Computed values

[PBEsol] YIn2N3 [Immm], on the lattice of YSc2N3: θ_D^el = 551.5 K